Calculated properties

| Compound | Space group | Theory | Result |
|---|---|---|---|
| PtTeSe4 | P-1 | PET-OMat-S+D3(BJ) (machine-learned potential) | arithmetic mean of the Voigt and Reuss shear moduli 16.20 GPa; modulus of elasticity (Hill average) 43.29 GPa; Hill-averaged Poisson ratio 0.336 |
| tetragonal Ti3Ru2Au | P4/mmm, no. 123 | PET-OMat-S (machine-learned potential) | arithmetic mean of the Voigt and Reuss shear moduli 67.41 GPa; modulus of elasticity (Hill average) 179.0 GPa; elastic constant C11 297.7 GPa; elastic constant C12 105.7 GPa; elastic constant C13 135.5 GPa; elastic constant C33 219.1 GPa |
| AgCo4MnTe8 | F-43m | MACE-MPA-0 (machine-learned potential) | arithmetic mean of the Voigt and Reuss shear moduli 21.96 GPa; modulus of elasticity (Hill average) 58.29 GPa; elastic constant C11 79.09 GPa; elastic constant C12 44.81 GPa; elastic constant C44 25.92 GPa; maximum zone-centre vibrational frequency of the computational cell 249.0 cm⁻¹ |
| tetragonal ordered Sn0.8Ge0.2Te | I4, no. 79 | PBEsol | arithmetic mean of the Voigt and Reuss shear moduli 27.38 GPa; modulus of elasticity (Hill average) 67.92 GPa; elastic constant C11 122.6 GPa; elastic constant C12 19.50 GPa; elastic constant C13 -0.39 GPa |
| monoclinic Ca3Pd4Sn2 | C2/m, no. 12 | PBEsol | arithmetic mean of the Voigt and Reuss shear moduli 26.73 GPa; modulus of elasticity (Hill average) 70.96 GPa; Hill-averaged Poisson ratio 0.327; longitudinal acoustic velocity (polycrystalline average) 3.989 km s⁻¹; aggregate shear-wave velocity VS 2.021 km s⁻¹; θD^el 240.4 K |
| orthorhombic yttrium scandate | Pnma, no. 62 | PBEsol | arithmetic mean of the Voigt and Reuss shear moduli 86.20 GPa; modulus of elasticity (Hill average) 222.4 GPa; Hill-averaged Poisson ratio 0.290; longitudinal acoustic velocity (polycrystalline average) 7.625 km s⁻¹; aggregate shear-wave velocity VS 4.148 km s⁻¹; θD^el 600.8 K |
| cubic Ti3Fe | Pm-3n, no. 223 | EAM (force field) | arithmetic mean of the Voigt and Reuss shear moduli 41.71 GPa; modulus of elasticity (Hill average) 112.5 GPa; elastic constant C11 260.0 GPa; elastic constant C12 55.34 GPa; elastic constant C44 20.52 GPa; maximum zone-centre vibrational frequency of the computational cell 450.7 cm⁻¹ |
| Al2TeSe4 | I4/m | HSE06 | arithmetic mean of the Voigt and Reuss shear moduli 19.46 GPa; modulus of elasticity (Hill average) 42.81 GPa; elastic constant C11 43.85 GPa; elastic constant C12 -12.48 GPa; elastic constant C13 9.66 GPa; elastic constant C33 82.65 GPa |
| LaAu2In2 | I4/mmm | MACE-MPA-0 (machine-learned potential) | arithmetic mean of the Voigt and Reuss shear moduli 16.79 GPa; modulus of elasticity (Hill average) 46.84 GPa; elastic constant C11 84.66 GPa; elastic constant C12 70.96 GPa; elastic constant C13 64.19 GPa; elastic constant C33 104.7 GPa |
| orthorhombic Na3BaCa2Sb2Bi | Amm2, no. 38 | PET-OMAD-S+D3(BJ) (machine-learned potential) | arithmetic mean of the Voigt and Reuss shear moduli 23.39 GPa; modulus of elasticity (Hill average) 57.16 GPa; maximum zone-centre vibrational frequency of the computational cell 223.8 cm⁻¹; mixing enthalpy with respect to P-62m Na3Ba3Sb2Bi and P-62m Na3Ca3Sb2Bi 3.291 meV/atom; Hill-averaged Poisson ratio 0.222; longitudinal acoustic velocity (polycrystalline average) 3.703 km s⁻¹ |
| rhombohedral Rh4Pd3PtO8 | R-3m, no. 166 | MACE-MPA-0 (machine-learned potential) | arithmetic mean of the Voigt and Reuss shear moduli 40.08 GPa; modulus of elasticity (Hill average) 109.0 GPa; elastic constant C11 160.0 GPa; elastic constant C12 93.63 GPa; elastic constant C13 100.3 GPa; elastic constant C33 304.9 GPa |
| tetragonal YSc2InC | P4/mmm, no. 123 | PET-OMAD-S (machine-learned potential) | arithmetic mean of the Voigt and Reuss shear moduli 75.27 GPa; modulus of elasticity (Hill average) 177.3 GPa; elastic constant C11 196.1 GPa; elastic constant C12 56.02 GPa; elastic constant C13 28.50 GPa; elastic constant C33 207.5 GPa |
| orthorhombic Au8CuIn2 | Immm, no. 71 | PET-MAD-S 1.6 (machine-learned potential) | arithmetic mean of the Voigt and Reuss shear moduli 19.83 GPa; modulus of elasticity (Hill average) 55.87 GPa; Hill-averaged Poisson ratio 0.409; longitudinal acoustic velocity (polycrystalline average) 2.911 km s⁻¹; aggregate shear-wave velocity VS 1.144 km s⁻¹; θD^el 145.6 K |
| LiNbO3-type ZnSnO3 | R3c | PET-MAD-S 1.6 (machine-learned potential) | arithmetic mean of the Voigt and Reuss shear moduli 83.60 GPa; modulus of elasticity (Hill average) 218.5 GPa; elastic constant C11 328.6 GPa; elastic constant C12 150.0 GPa; elastic constant C13 122.2 GPa; elastic constant C33 266.9 GPa |
| tetragonal ordered Sn0.125Ge0.25Si0.625 | P-42m, no. 111 | GFN1-xTB (tight binding) | arithmetic mean of the Voigt and Reuss shear moduli 36.20 GPa; modulus of elasticity (Hill average) 94.25 GPa; elastic constant C11 116.3 GPa; elastic constant C12 60.26 GPa; elastic constant C13 61.57 GPa; elastic constant C33 114.3 GPa |
| Ir3Rh5Sn4 | Pm | PET-MAD-S 1.6 (machine-learned potential) | arithmetic mean of the Voigt and Reuss shear moduli 54.97 GPa; modulus of elasticity (Hill average) 150.2 GPa; maximum zone-centre vibrational frequency of the computational cell 222.6 cm⁻¹; mixing enthalpy with respect to Pnma Rh2Sn and Pnma Ir2Sn -2.110 meV/atom; Hill-averaged Poisson ratio 0.366; longitudinal acoustic velocity (polycrystalline average) 4.358 km s⁻¹ |
| Ag4Sc4Cd3InAl4 | Immm | PET-MAD-S 1.6 (machine-learned potential) | arithmetic mean of the Voigt and Reuss shear moduli 33.77 GPa; modulus of elasticity (Hill average) 88.00 GPa; maximum zone-centre vibrational frequency of the computational cell 274.0 cm⁻¹; mixing enthalpy with respect to Pmmm AgScInAl and Pmmm AgScCdAl 0.903 meV/atom; Hill-averaged Poisson ratio 0.303; longitudinal acoustic velocity (polycrystalline average) 4.351 km s⁻¹ |
| tetragonal CaPdGa2Ge | I4mm, no. 107 | MACE-MPA-0 (machine-learned potential) | arithmetic mean of the Voigt and Reuss shear moduli 20.39 GPa; modulus of elasticity (Hill average) 54.73 GPa; elastic constant C11 70.36 GPa; elastic constant C12 37.66 GPa; elastic constant C13 56.40 GPa; elastic constant C33 113.9 GPa |
| LaYMo2O8 | I-4m2 | MACE-MPA-0 (machine-learned potential) | arithmetic mean of the Voigt and Reuss shear moduli 25.01 GPa; modulus of elasticity (Hill average) 69.67 GPa; maximum zone-centre vibrational frequency of the computational cell 787.8 cm⁻¹; Hill-averaged Poisson ratio 0.393; longitudinal acoustic velocity (polycrystalline average) 5.457 km s⁻¹; aggregate shear-wave velocity VS 2.292 km s⁻¹ |
| tetragonal TiAgZnIn | P4mm, no. 99 | PET-MAD-S 1.6 (machine-learned potential) | arithmetic mean of the Voigt and Reuss shear moduli 35.01 GPa; modulus of elasticity (Hill average) 92.86 GPa; elastic constant C11 128.7 GPa; elastic constant C12 58.60 GPa; elastic constant C13 78.95 GPa; elastic constant C33 110.3 GPa |
| orthorhombic Sr2Pd3ZnAl2Ga2 | I212121, no. 24 | PET-OMat-S (machine-learned potential) | arithmetic mean of the Voigt and Reuss shear moduli 16.77 GPa; modulus of elasticity (Hill average) 46.59 GPa; maximum zone-centre vibrational frequency of the computational cell 259.2 cm⁻¹; mixing enthalpy with respect to P-4m2 Sr2Pd3ZnGa4 and P-4m2 Sr2Pd3ZnAl4 -0.080 meV/atom; Hill-averaged Poisson ratio 0.389; longitudinal acoustic velocity (polycrystalline average) 3.905 km s⁻¹ |
| tetragonal Ta2V2Cr3W5Mo4 | I-42m, no. 121 | MACE-MPA-0 (machine-learned potential) | arithmetic mean of the Voigt and Reuss shear moduli 97.49 GPa; modulus of elasticity (Hill average) 264.6 GPa; maximum zone-centre vibrational frequency of the computational cell 276.3 cm⁻¹; mixing enthalpy with respect to P-4m2 TaVW4Mo2 and P-4m2 TaVCr4Mo2 40.41 meV/atom; Hill-averaged Poisson ratio 0.357; longitudinal acoustic velocity (polycrystalline average) 5.761 km s⁻¹ |
| monoclinic Ba4GeTeI2 | P2/m, no. 10 | PBEsol | arithmetic mean of the Voigt and Reuss shear moduli 12.16 GPa; modulus of elasticity (Hill average) 30.74 GPa; Hill-averaged Poisson ratio 0.264; longitudinal acoustic velocity (polycrystalline average) 2.771 km s⁻¹; aggregate shear-wave velocity VS 1.569 km s⁻¹; θD^el 149.2 K |
| Ti4Nb4Zn | I4/mmm | PET-MAD-S 1.6 (machine-learned potential) | arithmetic mean of the Voigt and Reuss shear moduli 31.42 GPa; modulus of elasticity (Hill average) 86.80 GPa; elastic constant C11 153.9 GPa; elastic constant C12 101.7 GPa; elastic constant C13 107.8 GPa; elastic constant C33 156.9 GPa |
| monoclinic Sr4PSbICl | P2/m, no. 10 | PET-MAD-S 1.6 (machine-learned potential) | arithmetic mean of the Voigt and Reuss shear moduli 16.13 GPa; modulus of elasticity (Hill average) 40.51 GPa; maximum zone-centre vibrational frequency of the computational cell 225.2 cm⁻¹; Hill-averaged Poisson ratio 0.256; longitudinal acoustic velocity (polycrystalline average) 3.550 km s⁻¹; aggregate shear-wave velocity VS 2.034 km s⁻¹ |
| tetragonal Nb4CoAs | P4/mcc, no. 124 | SevenNet-l3i5 (machine-learned potential) | arithmetic mean of the Voigt and Reuss shear moduli 27.83 GPa; modulus of elasticity (Hill average) 79.97 GPa; elastic constant C11 221.1 GPa; elastic constant C12 196.2 GPa; elastic constant C13 191.2 GPa; elastic constant C33 323.0 GPa |
| KInCl3 | R-3 | SOGGA | arithmetic mean of the Voigt and Reuss shear moduli 5.72 GPa; modulus of elasticity (Hill average) 15.58 GPa; elastic constant C11 32.49 GPa; elastic constant C12 18.76 GPa |
| tetragonal ordered InAs0.2Sb0.8 | I-4, no. 82 | MACE-MPA-0+D3(BJ) (machine-learned potential) | arithmetic mean of the Voigt and Reuss shear moduli 17.07 GPa; modulus of elasticity (Hill average) 45.55 GPa; elastic constant C11 64.32 GPa; elastic constant C12 33.83 GPa; elastic constant C13 39.84 GPa; elastic constant C33 57.65 GPa |
| cubic Na2MnH6 | Fm-3m, no. 225 | LDA | arithmetic mean of the Voigt and Reuss shear moduli 15.56 GPa; modulus of elasticity (Hill average) 39.07 GPa; elastic constant C11 45.82 GPa; elastic constant C12 16.96 GPa; elastic constant C44 16.37 GPa; maximum zone-centre vibrational frequency of the computational cell 1760 cm⁻¹ |
| orthorhombic MoCS | Cmc21, no. 36 | PET-OMat-S (machine-learned potential) | arithmetic mean of the Voigt and Reuss shear moduli 133.6 GPa; modulus of elasticity (Hill average) 332.6 GPa; Hill-averaged Poisson ratio 0.245; longitudinal acoustic velocity (polycrystalline average) 7.774 km s⁻¹; aggregate shear-wave velocity VS 4.518 km s⁻¹; θD^el 654.7 K |
| orthorhombic Li2CuAs | Cmcm, no. 63 | PET-MAD-S 1.6 (machine-learned potential) | arithmetic mean of the Voigt and Reuss shear moduli 27.72 GPa; modulus of elasticity (Hill average) 68.02 GPa; maximum zone-centre vibrational frequency of the computational cell 387.1 cm⁻¹; Hill-averaged Poisson ratio 0.227; longitudinal acoustic velocity (polycrystalline average) 4.416 km s⁻¹; aggregate shear-wave velocity VS 2.625 km s⁻¹ |
| monoclinic In3GaTe3Se | Pm, no. 6 | MACE-MPA-0+D3(BJ) (machine-learned potential) | arithmetic mean of the Voigt and Reuss shear moduli 11.99 GPa; modulus of elasticity (Hill average) 30.38 GPa; maximum zone-centre vibrational frequency of the computational cell 234.2 cm⁻¹; mixing enthalpy with respect to R3m In3GaSe4 and R3m In3GaTe4 12.34 meV/atom; Hill-averaged Poisson ratio 0.267 |